Calculated properties

RPBE run on Hf3SnSe2S6, sheet finished: CBM depth below vacuum = 6.12 eV
DFT-r2SCAN run on ScGaAlN3 (Imm2), (010) surface, 8.7 Å film finished: CBM depth below vacuum = 2.22 eV
rev-vdW-DF2 run on zinc-blende SnGe, (110) face, H-terminated 4.4 Å slab finished: CBM depth below vacuum = 3.75 eV
DFT-HSE06 run on Ga2 S1 Se1, As atom occupying a Se lattice site in a sheet, 1 out of 8 finished: CBM depth below vacuum = 5.41 eV
DFT-r2SCAN run on CdScInO4 (R3m), (11-20) surface, 3.5 Å film finished: CBM depth below vacuum = 3.82 eV
DFT-PBEsol run on KSnAs, (10-10) film, about 7 Å thick, with P for the outermost As finished: CBM depth below vacuum = 2.69 eV
DFT (LDA) run on rhombohedral Ca2 I1 P1 (R-3m), (11-20) face, 4.3 Å thick finished: CBM depth below vacuum = 2.70 eV
r2SCAN+D4 run on Sb4 Se1 Te5, atomically thin sheet finished: CBM depth below vacuum = 4.20 eV
HSE06@PBE run on monoclinic hafnium dioxide (P21/c), (010) face, 5.2 Å thick finished: CBM depth below vacuum = 1.67 eV [expt.: HfO2 (phase not stated): electron affinity = 2.7 eV]
PBE+D3(BJ) run on InAlP2 (Cm), (010) surface, 8.0 Å film finished: CBM depth below vacuum = 3.71 eV
vdW-DF-C09 run on BiSbTe3 (C2/m), sheet, 2 layers finished: CBM depth below vacuum = 4.42 eV
PBEsol+D3(BJ) run on chalcopyrite CuInSe2 (I-42d), (110) surface, 8.2 Å film finished: CBM depth below vacuum = 4.39 eV [expt.: CuInSe2 (chalcopyrite, I-42d): electron affinity = 4.7 eV]
DFT-PBEsol run on rhombohedral C1 Sc2 Se1 (R-3m), (11-20) face, 7.0 Å thick finished: CBM depth below vacuum = 3.34 eV
DFT-r2SCAN run on Al2GeSiO7 (Cm), (010) surface, 11.8 Å film finished: CBM depth below vacuum = 3.86 eV
DFT-PBEsol run on rhombohedral Cd1 O2 Zn1 (R3m), (11-20) face, 8.4 Å thick finished: CBM depth below vacuum = 4.97 eV
DFT-PBE run on FeAlF5 (Immm), (100) surface, 7.2 Å film finished: CBM depth below vacuum = 4.43 eV
DFT-HSE06 run on trigonal Br6 Mg1 Sn2 (P-31m), (10-10) face, 12.3 Å thick finished: CBM depth below vacuum = 3.63 eV
DFT-PBEsol run on monoclinic lithium hafnate (C2/m), (100) face, 4.7 Å thick finished: CBM depth below vacuum = 1.85 eV
DFT (LDA) run on rhombohedral C2 Ge1 Si1 (R3m), (11-20) face, H-terminated 9.5 Å slab finished: CBM depth below vacuum = 2.86 eV
DFT-PBE run on ilmenite-type magnesium metagermanate, (0001) face, 18.6 Å thick finished: CBM depth below vacuum = 2.16 eV
PBE0@PBE run on MoSSe (P-3m1), sheet, 5 layers (remark: doubtful) finished: CBM depth below vacuum = 3.92 eV
DFT-r2SCAN run on ScAlN2 (P3m1), (11-20) surface, 6.7 Å film finished: CBM depth below vacuum = 1.85 eV
HSEsol run on tetragonal zinc tin antimonide (I-42d), (110) face, 8.9 Å thick finished: CBM depth below vacuum = 4.38 eV
PBEsol+D3(BJ) run on rhombohedral bismuth iodide (R-3), atomically thin sheet, number of layers: 4 finished: CBM depth below vacuum = 3.81 eV